Calculated properties

formula; symmetry; case; method; remark; result
zinc blende SiC; -; C interstitial (C_{i}), net spin 0 μB at charge +2 and 1 μB at charge +1; DD-r2SCAN + one-dimensional multiphonon theory with HSE06 coupling; "a lower electronic state was found; such values missed their lab check badly, and real capture can be far faster"; direct multiphonon capture cross-section at 300 K (hole capture at charge +1) 1.1e-19 cm²
GaN; -; P-vacancy pair (PN–VGa), net spin 0 μB at charge -1 and 1 μB at charge -2; HSE06 + one-dimensional multiphonon theory; "the same atoms are lower as another defect; a lower electronic state was found; such values missed their lab check badly, and real capture can be far faster"; "direct multiphonon capture cross-section at 300 K (electron capture at charge -1) 3.7e-19 cm²; direct multiphonon capture cross-section at 150 K (electron capture at charge -1) 8.1e-20 cm²; direct multiphonon capture cross-section at 450 K (electron capture at charge -1) 7.2e-19 cm²; direct multiphonon capture coefficient at 300 K (electron capture at charge -1) 9.6e-12 cm³/s; activation energy of the capture cross-section near 300 K (electron capture at charge -1) 0.05 eV"
AlN; -; P at the Al position (PAl), net spin 1 μB at charge +1 and 0 μB at charge 0, in a metastable form at charge +1; HSE06 + one-dimensional multiphonon theory; "one charge is never the lowest (negative U); such values missed their lab check badly, and real capture can be far faster"; "direct multiphonon capture cross-section at 300 K (electron capture at charge +1) 5.5e-14 cm²; direct multiphonon capture cross-section at 150 K (electron capture at charge +1) 7.1e-14 cm²; direct multiphonon capture cross-section at 450 K (electron capture at charge +1) 5.4e-14 cm²; direct multiphonon capture coefficient at 300 K (electron capture at charge +1) 1.2e-06 cm³/s; activation energy of the capture cross-section near 300 K (electron capture at charge +1) 0.00 eV"
rutile GeO2; -; Tc at the Ge position (TcGe), net spin 3 μB at charge 0 and 2 μB at charge -1; HISS + one-dimensional multiphonon theory with HSE06 coupling; "depends on where the coupling is taken; such values missed their lab check badly, and real capture can be far faster"; direct multiphonon capture cross-section at 300 K (electron capture at charge 0) 4.9e-17 cm²
bixbyite In2O3; Ia-3; Ag at the In position (AgIn), on the In site with 6 O neighbours at a mean 2.19 Å, net spin 0 μB at charge 0 and 1 μB at charge -1; HSE06 + one-dimensional multiphonon theory; "the host also self-traps holes; other routes probably dominate; such values missed their lab check badly, and real capture can be far faster"; "direct multiphonon capture cross-section at 300 K (hole capture at charge -1) 5.3e-17 cm²; direct multiphonon capture cross-section at 150 K (hole capture at charge -1) 2.8e-17 cm²; direct multiphonon capture cross-section at 450 K (hole capture at charge -1) 1.3e-16 cm²; direct multiphonon capture coefficient at 300 K (hole capture at charge -1) 2.8e-10 cm³/s; activation energy of the capture cross-section near 300 K (hole capture at charge -1) 0.05 eV"
cubic Y2O3; -; Co at the Y position (CoY), on the Y site with 6 O neighbours at a mean 2.28 Å, net spin 3 μB at charge +1 and 4 μB at charge 0, in a metastable form at charge +1; HSE06 + one-dimensional multiphonon theory; "the same atoms are lower as another defect; the host also self-traps holes; near or past the s-wave limit, so it only shows fast capture; such values missed their lab check badly, and real capture can be far faster"; "direct multiphonon capture cross-section at 300 K (hole capture at charge 0) 1.3e-14 cm²; direct multiphonon capture cross-section at 150 K (hole capture at charge 0) 2e-14 cm²; direct multiphonon capture cross-section at 450 K (hole capture at charge 0) 1e-14 cm²; direct multiphonon capture coefficient at 300 K (hole capture at charge 0) 9.2e-08 cm³/s; activation energy of the capture cross-section near 300 K (hole capture at charge 0) -0.02 eV"
tetragonal SrTiO3; -; Mn at the Ti position (MnTi), net spin 4 μB at charge -1 and 5 μB at charge -2; HSE06 + one-dimensional multiphonon theory; "depends on the cell's size; may include a distortion of the host itself; such values missed their lab check badly, and real capture can be far faster"; "direct multiphonon capture cross-section at 300 K (electron capture at charge -1) 1.2e-17 cm²; direct multiphonon capture cross-section at 150 K (electron capture at charge -1) 5.1e-18 cm²; direct multiphonon capture cross-section at 450 K (electron capture at charge -1) 1.9e-17 cm²; direct multiphonon capture coefficient at 300 K (electron capture at charge -1) 1.4e-10 cm³/s; activation energy of the capture cross-section near 300 K (electron capture at charge -1) 0.03 eV"
ZnTe; -; Cl at the Te position (ClTe), net spin 1 μB at charge 0 and 0 μB at charge -1; DD-r2SCAN + one-dimensional multiphonon theory with HSE06 coupling; "one charge is never the lowest (negative U); one vibration describes it poorly; such values missed their lab check badly, and real capture can be far faster"; direct multiphonon capture cross-section at 300 K (electron capture at charge 0) 1.6e-16 cm²
hexagonal La2O3; -; Cr at the La position (CrLa), net spin 3 μB at charge 0 and 4 μB at charge -1; r2SCAN + one-dimensional multiphonon theory with HSE06 coupling; "the carrier changes its orbital on the way; one vibration describes it poorly; the host also self-traps holes; from an extrapolated curve; other routes probably dominate; such values missed their lab check badly, and real capture can be far faster"; direct multiphonon capture cross-section at 300 K (hole capture at charge -1) 3.2e-17 cm²
monoclinic HfO2; P21/c; W-vacancy pair (WHf–VHf), net spin 1 μB at charge -1 and 0 μB at charge -2; HSE06 + one-dimensional multiphonon theory; "one charge is never the lowest (negative U); the host also self-traps holes; from an extrapolated curve; near or past the s-wave limit, so it only shows fast capture; such values missed their lab check badly, and real capture can be far faster"; "direct multiphonon capture cross-section at 300 K (hole capture at charge -2) 6.7e-13 cm²; direct multiphonon capture cross-section at 150 K (hole capture at charge -2) 1.5e-12 cm²; direct multiphonon capture cross-section at 450 K (hole capture at charge -2) 3.9e-13 cm²; direct multiphonon capture coefficient at 300 K (hole capture at charge -2) 4.5e-06 cm³/s; activation energy of the capture cross-section near 300 K (hole capture at charge -2) -0.03 eV"
GaAs; -; S-vacancy pair (SAs–VAs), net spin 1 μB at charge +1 and 0 μB at charge 0; HSE06 + one-dimensional multiphonon theory; "one charge is never the lowest (negative U); one vibration describes it poorly; such values missed their lab check badly, and real capture can be far faster"; "direct multiphonon capture cross-section at 300 K (hole capture at charge 0) 4.9e-15 cm²; direct multiphonon capture cross-section at 150 K (hole capture at charge 0) 4.8e-15 cm²; direct multiphonon capture cross-section at 450 K (hole capture at charge 0) 4.2e-15 cm²; direct multiphonon capture coefficient at 300 K (hole capture at charge 0) 7.5e-08 cm³/s; activation energy of the capture cross-section near 300 K (hole capture at charge 0) -0.01 eV"
alpha-Al2O3; R-3c; Re on Al's site, net spin 1 μB at charge -3 and 0 μB at charge -4; DD-r2SCAN + one-dimensional multiphonon theory with HSE06 coupling; "one charge is never the lowest (negative U); an unsure charge correction; the repulsion is overstated; such values missed their lab check badly, and real capture can be far faster"; direct multiphonon capture cross-section at 300 K (electron capture at charge -3) 5e-21 cm²